Computed values

According to PET-OMat-S (machine-learned potential), Cd1 In5 Pd2 (Amm2, #38) (remark: doubtful: the cell and its end members may not have kept one structure) has an energy relative to the composition-weighted average of PdIn$_{3}$ and PdCd$_{3}$ in their Cmcm forms of -4.165 meV atom⁻¹.